First-principles data

Task: estimate the r²SCAN+rVV10 result for the band of the rock of SiH3 bonded to Si (2 modes per cell) at the reacting site after the step Si2H6(g) → Si2H5* + H* (at two bonded surface atoms (bare Ge and bare Ge)) on Ge(110) with adsorbed H covering the rest of the surface (1.4 nm² surface cell) (remark: the product may have lower forms).
Answer: assigned motion's contribution to the vibrational band 66 %

Q: What does optB88-vdW//rev-vdW-DF2 give for the ALD surface step H₂* + O* → OH* + H* on Mo(110) with 8.0 nm⁻² of preadsorbed O (supercell area of 1.12 nm²) (remark: the same calculation in rev-vdW-DF2 missed its lab check on clean surfaces' barriers; the layer rearranges into a higher form than its reference, and a lower one may exist)?
A: The Ea relative to separately adsorbed reactants is 0.94 eV and the reverse barrier referenced to the products adsorbed separately is 1.08 eV.

Task: estimate the HISS result for Mg on Si's site in alpha-quartz SiO2 in P3221 (net spin 0 μB at charge 0 and 1 μB at charge -1) (remark: it has rearranged away from the named sites; this method missed its lab check).
Answer: (0/1-) charge transition level above the VBM 2.77 eV and (0/1-) charge transition level below the CBM 6.20 eV

Q: What does r2SCAN give for LaMgCu2 in P63/mmc (r2SCAN structure)?
A: The ⟨vF⟩ is 5.02 ×10⁵ m/s.

Q: What does PBEsol (partly with r²SCAN force constants) + T-matrix and Boltzmann transport give for Ga at the Sn position in rutile tin dioxide (charge state -1, free-carrier scattering neglected, defect concentration 1 × 10²⁰ cm⁻³, directionally averaged) (remark: the same calculation in r2SCAN missed its lab check on dopants that give free carriers; the defect's scattering is probably a little low)?
A: The phonon thermal conductivity kph at 300 K for a Casimir length of 20 nm is 10.3 W/m-K, the phonon thermal conductivity kph at 300 K for a Casimir length of 100 nm is 19.0 W/m-K and the phonon thermal conductivity kph at 300 K for a Casimir length of 1000 nm is 28.9 W/m-K.

Q: What does r2SCAN give for LiNbO3 in R3c (LiNbO3-type structure, in shear on (0001) along [-1100], other stresses relaxed)?
A: The bond distance r_Li–O (bond with the largest elongation, shear strain 17.5%) is 2.339 Å, the bond distance r_Li–O (bond with the largest elongation, shear strain 18.9%) is 2.458 Å, the bond distance r_Li–O (bond with the largest elongation, shear strain 21%) is 2.647 Å and the bond distance r_Li–O (bond with the largest elongation, shear strain 24.5%) is 2.875 Å.

Q: What does HSE06 on r²SCAN geometries give for an O atom (bonded to 2 Ga and 1 Zn; 3.07 Å from the defect) at an O vacancy (charge 0; the missing O was bonded to 2 Ga and 1 Zn; nearest metals Ga at 1.5 Å, Ga at 1.8 Å, Zn at 2.7 Å, Ga at 3.4 Å and Zn at 3.5 Å) in a-InGaZnO (In:Ga:Zn = 1:3:2) (remark: such values missed their lab check; a learned potential made the glass)?
A: The NQCC C_Q for ¹⁷O is -3.01 MHz.

Task: estimate the r2SCAN result for an O atom (neighbours Ga at 1.82 Å (which has 4 O), Ga at 1.85 Å (3 O), Zn at 1.89 Å (4 O); 2.93 Å from the defect) at an O vacancy (charge +1; the missing O was bonded to 1 In and 2 Ga; nearest metals Ga at 1.7 Å, Ga at 2.2 Å, In at 2.5 Å, Ga at 3.1 Å and Ga at 3.4 Å) in a-InGaZnO (In:Ga:Zn = 1:4:1) (remark: not checked against measurements; a learned potential made the glass; this form is never the stable one in HSE06).
Answer: ¹⁷O a_iso -49.4 MHz, ¹⁷O HFC tensor principal value of least magnitude -36.5 MHz, ¹⁷O hyperfine tensor eigenvalue of second-largest magnitude -37.1 MHz and principal value of A(¹⁷O) with the largest magnitude -74.5 MHz

Q: What does RPBE//r²SCAN+rVV10 give for the reaction Hf* + Htfac(g) → Hf(tfac)* + H* (on O) (tfac = trifluoroacetylacetonate) at a top Hf atom (originally bonded to 6 O) on adsorbate-free m-HfO₂(-111) (1.31 nm² supercell) (remark: not checked against measurements)?
A: The ligand uptake energy (negative = exothermic) is -0.81 eV.

Task: estimate the PBEsol result for the Σ85 (760)[001] symmetric tilt grain boundary in fcc Rh (remark: not checked against measurements; a lower structure may exist; may depend on the cell's size).
Answer: interfacial work of separation 4.84 J m-2

Q: What does PBEsol (partly with r²SCAN force constants) + T-matrix and Boltzmann transport give for Er at the Zn position in zinc oxide (1×10²⁰ cm⁻³ of defects in the +1 charge state, neglecting phonon-carrier scattering) (remark: the same calculation in r2SCAN missed its lab check on dopants that give free carriers)?
A: The ⟨τph-def⁻¹⟩ at 1.5 THz (mass difference only) is 5.5 ns⁻¹, the ⟨τph-def⁻¹⟩ at 2 THz (mass difference only) is 46 ns⁻¹, the ⟨τph-def⁻¹⟩ at 3 THz (mass difference only) is 27 ns⁻¹ and the ⟨τph-def⁻¹⟩ at 4 THz (mass difference only) is 21 ns⁻¹.

Q: What does B2GP-PLYP-D3(BJ)//ωB97X-D3(BJ) give for GaF₂⁻ formation by electron attachment to gas-phase GaF₂Cl with loss of a neutral chlorine atom (remark: not checked against measurements)?
A: The thermodynamic energy threshold E_thr at 0 K is 1.25 eV.

Task: estimate the r2SCAN result for an O atom (bonded to 1 In, 1 Ga and 1 Zn; 3.40 Å from the defect) at interstitial H (charge -1; as H on metal; nearest metals Zn at 1.6 Å, In at 2.0 Å, In at 2.4 Å, Zn at 2.8 Å and Ga at 3.7 Å) in a-InGaZnO (In:Ga:Zn = 2:1:1) (remark: not checked against measurements; a learned potential made the glass; usually not the lowest form at this charge; includes a lasting rearrangement of the glass; without the cell's charged background, about 0.2 eV higher per unit of positive charge; with the core hole its sign may differ).
Answer: initial-state oxygen 1s core-electron binding energy minus its mean value in the film without defects -0.47 eV and O 1s BE shift (initial state only, same atom, defective minus pristine) -0.03 eV

Q: What does transition-state theory on HSE06-D3(BJ)//r²SCAN+rVV10 give for the reaction SiH3CH3(g) → SiH2CH3* + H* (dissociative adsorption) at the two atoms of one dimer (bare Si and bare Si) on adsorbate-free Si(001)-2×1 with one C atom on the nearest crystallographically similar top site not bonded to the site (2.36 nm² supercell) (remark: r2SCAN+rVV10 missed its lab check on barriers)?
A: The log10 of the reaction rate per free site in s⁻¹ from the gas at 1 Torr and 400 °C is 4.2, the log10 of the reaction rate per free site in s⁻¹ from the gas at 1 Torr and 600 °C is 3.7, the log10 of the reaction rate per free site in s⁻¹ from the gas at 1 Torr and 800 °C is 3.4, the log10 of the reaction rate per free site in s⁻¹ from the gas at 1 Torr and 1000 °C is 3.3, the log10[k(400 °C)/s⁻¹], starting from the adsorbed state is 10.4 and the log10[k(600 °C)/s⁻¹], starting from the adsorbed state is 10.8.

Task: estimate the LAK on r²SCAN geometries result for an In atom (neighbours O at 2.14, 2.15, 2.16, 2.18, 2.18 and 2.23 Å; nearest metal Ga at 3.04 Å; 4.71 Å from the defect) at an O vacancy (charge +1; the missing O was bonded to 2 In and 1 Ga; nearest metals Ga at 1.7 Å, In at 1.9 Å, In at 2.7 Å, Ga at 3.1 Å and Ga at 3.3 Å) in amorphous In-Ga oxide (In:Ga = 1:1) (remark: a learned potential made the glass; this form is never the stable one in HSE06).
Answer: local s spin magnetization inside the PAW sphere 0.002 electrons, p-electron spin moment of the atom within its PAW sphere 0.002 electrons and d spin density integrated over the atom's PAW sphere 0.001 electrons

Task: estimate the rev-vdW-DF2 result for adsorbed cyclo-C(CH₂CH₃)CH₂CH₂CHCHCH on the (0001) surface of ruthenium (remark: this method missed its lab check).
Answer: E_ads (negative if bound) -2.53 eV and formation energy w.r.t. CH₄(g) + H₂(g) 5.10 eV